According to LAK on r2SCAN geometries, a Ga atom (bonded to 4 O; 2.37 Å from the defect) at interstitial H (charge -1; as a hydroxyl; nearest metals Ga at 2.4 Å, Ga at 2.5 Å, Zn at 2.5 Å, Zn at 2.7 Å and In at 2.9 Å) in amorphous InGaZnO4 of low density (5.53 g/cm³) (remark: such values missed their lab check; a learned potential made the glass; metals trap two of the electrons, and in HSE06 such forms are almost never as stable as charge +1; includes a lasting rearrangement of the glass) has a quadrupole coupling C_Q of ⁷¹Ga of -16.6 MHz.

At the HSE06 on r2SCAN geometries level, a Ga atom (bonded to 4 O at 1.81 to 1.90 Å) (the higher in coupling of 2 such) in amorphous Ga2O3 (defect-free, quenched sample 1) (remark: such values missed their lab check; a learned potential made the glass) shows a quadrupole coupling C_Q of ⁷¹Ga of 23.0 MHz.

At the LAK on r2SCAN geometries level, a Ga atom (bonded to 4 O; 2.81 Å from the defect) at an O vacancy holding one H (charge -1; as H on metal; the missing O was bonded to 1 In and 2 Ga; nearest metals Ga at 1.8 Å, Ga at 1.8 Å, In at 2.1 Å, Ga at 3.6 Å and Ga at 3.6 Å) in amorphous In-Ga-Zn oxide (In:Ga:Zn = 2:3:1) (remark: such values missed their lab check; a learned potential made the glass; it may ionize in a larger cell; metals trap two of the electrons, and in HSE06 such forms are almost never as stable as charge +1) shows a quadrupole coupling C_Q of ⁷¹Ga of 12.9 MHz.

At the HSE06 on r2SCAN geometries level, a Ga atom (bonded to 5 O; 3.82 Å from the defect) at an O vacancy holding one H (charge +1; as H on metal; the missing O was bonded to 3 Ga; nearest metals Ga at 1.7 Å, Ga at 1.8 Å, Ga at 2.2 Å, Ga at 3.5 Å and Ga at 3.5 Å) in amorphous Ga-Zn mixed oxide with a molar Ga-to-Zn ratio of 5:1 (remark: such values missed their lab check; a learned potential made the glass) shows a quadrupole coupling C_Q of ⁷¹Ga of 28.9 MHz.

At the HSE06 on r2SCAN geometries level, a Ga atom (bonded to 4 O; to 5 O without the defect; 2.50 Å from the defect) at interstitial H (charge -1; as H on metal; nearest metals Zn at 1.7 Å, Zn at 2.1 Å, Ga at 2.5 Å, In at 3.2 Å and Zn at 3.4 Å) in a-InGaZnO (In:Ga:Zn = 1:3:2) (remark: such values missed their lab check; a learned potential made the glass; usually not the lowest form at this charge) shows a quadrupole coupling C_Q of ⁷¹Ga of 34.4 MHz.